DFT results

r²SCAN predicts that Cr2Ga6Zr3 in Pmmn has a largest on-site spin moment (sphere-integrated) of 3.09 μ_B, an average spin splitting within 1 eV below the valence band maximum of 0.052 eV, a splitting between spin-up and spin-down bands averaged over the bottom 1 eV of empty states of 0.047 eV, a maximum spin polarisation of the current of 18 % and a min E(other magnetic orders) − min E(altermagnetic orders) of 31 meV per magnetic atom.

r²SCAN gives CeSnZn in P63/mmc a largest on-site spin moment (sphere-integrated) of 1.09 μ_B and a min E(other magnetic orders) − min E(altermagnetic orders) of -1.8 meV per magnetic atom.

r²SCAN gives VCoPd in C2/m a largest on-site spin moment (sphere-integrated) of 1.59 μ_B.

r²SCAN predicts that CrO6SrTe in P-31c has a largest on-site spin moment (sphere-integrated) of 1.64 μ_B.

r2SCAN+U gives BiFe2GaO6 in C2/c a largest on-site spin moment (sphere-integrated) of 3.82 μ_B, an average spin splitting within 1 eV below the valence band maximum of 0.046 eV, a splitting between spin-up and spin-down bands averaged over the bottom 1 eV of empty states of 0.034 eV and a min E(other magnetic orders) − min E(altermagnetic orders) of 1.2 meV per magnetic atom.

r²SCAN predicts that Sr3ZnRu2O9 in P-3m1 has a largest on-site spin moment (sphere-integrated) of 1.41 μ_B.

r²SCAN predicts that In3PtSc4 in P4/mmm has a largest on-site spin moment (sphere-integrated) of 0.37 μ_B.

r²SCAN predicts that CuCrZrS4 in P2 has a largest on-site spin moment (sphere-integrated) of 2.78 μ_B.